{"compound": "tetragonal LaCuGe3", "space_group": "I4mm", "method": "DFT-LDA", "energy of formation [eV per atom]": -0.48}
{"compound": "tetragonal TiTa2Al2", "space_group": "P4/mbm", "method": "SCAN", "energy of formation [eV per atom]": -0.21}
{"compound": "Ti3W2Zn", "space_group": "Cmmm", "method": "DFT-LDA", "remark": "doubtful: it includes the strain energy of another functional's geometry", "energy of formation [eV per atom]": -0.07}
{"compound": "monoclinic Zr2NbCN", "space_group": "C2", "method": "MACE-MPA-0 (machine-learned potential)", "energy of formation [eV per atom]": -0.99}
{"compound": "NbRh2Al", "space_group": "Fm-3m", "method": "r2SCAN+rVV10", "energy of formation [eV per atom]": -0.69}
{"compound": "tetragonal Sc6Au4AlIn", "space_group": "I4/mmm", "method": "PET-OMat-S (machine-learned potential)", "energy of formation [eV per atom]": -0.69}
{"compound": "Li2CuSbS4", "space_group": "I-4", "method": "GGA-PBEsol", "energy of formation [eV per atom]": -0.66}
{"compound": "tetragonal NiAlCu2", "space_group": "I-4m2", "method": "r²SCAN", "energy of formation [eV per atom]": -0.28}
{"compound": "rhombohedral Ge5SSe3Te", "space_group": "R3m", "method": "PET-OMat-S (machine-learned potential)", "energy of formation [eV per atom]": -0.19}
{"compound": "rhombohedral In5As4Sb", "space_group": "R3m", "method": "GGA-PBEsol", "energy of formation [eV per atom]": -0.15}
{"compound": "cubic Y6AlGaN2", "space_group": "Fm-3m", "method": "GGA-PBEsol", "energy of formation [eV per atom]": -1.05}
{"compound": "monoclinic ZrTe2S6", "space_group": "C2/m", "method": "DFT-LDA", "remark": "doubtful: it includes the strain energy of another functional's geometry", "energy of formation [eV per atom]": -0.59}
{"compound": "trigonal MgLaNi2Zn2", "space_group": "P-3m1", "method": "rSCAN", "remark": "doubtful: it includes the strain energy of another functional's geometry", "energy of formation [eV per atom]": -0.29}
{"compound": "tetragonal Al5P2AsBi2", "space_group": "I-4m2", "method": "mBEEF", "energy of formation [eV per atom]": -0.35}
{"compound": "LaCoH6", "space_group": "R-3m", "method": "TPSS", "energy of formation [eV per atom]": -0.39}
{"compound": "triclinic Ti2S4Br3Cl", "space_group": "P1", "method": "MS0", "remark": "doubtful: it includes the strain energy of another functional's geometry", "energy of formation [eV per atom]": -1.12}
{"compound": "orthorhombic CaMg2Se3", "space_group": "Immm", "method": "MS-B86bl", "energy of formation [eV per atom]": -1.49}
{"compound": "Li2MgSnSe4", "space_group": "I-4", "method": "GGA-PBEsol", "energy of formation [eV per atom]": -0.92}
{"compound": "monoclinic Sc8Se7S5", "space_group": "C2", "method": "PET-MAD-S 1.6 (machine-learned potential)", "energy of formation [eV per atom]": -2.08}
{"compound": "tetragonal perovskite strontium stannate", "method": "HSE", "energy of formation [eV per atom]": -2.27}
{"compound": "YAlN2", "space_group": "P3m1", "method": "DFT-LDA", "remark": "doubtful: it includes the strain energy of another functional's geometry", "energy of formation [eV per atom]": -1.50}
{"compound": "hexagonal La2Ni2AsP", "space_group": "P-6m2", "method": "GGA-PBEsol", "energy of formation [eV per atom]": -1.15}
{"compound": "tetragonal MgYSn2", "space_group": "P4/mmm", "method": "r²SCAN", "energy of formation [eV per atom]": -0.52}
{"compound": "orthorhombic LaPdGa2Si", "space_group": "Imm2", "method": "HSE", "energy of formation [eV per atom]": -0.85}
{"compound": "trigonal B5AlP4As2", "space_group": "P3m1", "method": "r²SCAN", "energy of formation [eV per atom]": -0.16}
{"compound": "rhombohedral InGa2B2P5", "space_group": "R3m", "method": "PET-OMAD-S (machine-learned potential)", "energy of formation [eV per atom]": -0.07}
{"compound": "cubic CaYCuAg", "space_group": "F-43m", "method": "GGA-PBEsol", "energy of formation [eV per atom]": -0.19}
{"compound": "tetragonal Na2TlNbO4", "space_group": "I-42m", "method": "r2SCAN+D3(BJ)", "energy of formation [eV per atom]": -2.16}
{"compound": "tetragonal TaMnRh2", "space_group": "P4/mmm", "method": "GGA-PBEsol", "energy of formation [eV per atom]": -0.42}
{"compound": "Ca2AlNbO6", "space_group": "Fm-3m", "method": "r²SCAN", "energy of formation [eV per atom]": -3.24}
{"compound": "orthorhombic HfTi3CN", "space_group": "Amm2", "method": "r²SCAN", "energy of formation [eV per atom]": -1.10}
{"compound": "rhombohedral CaLaAsS", "space_group": "R3m", "method": "r²SCAN", "energy of formation [eV per atom]": -2.07}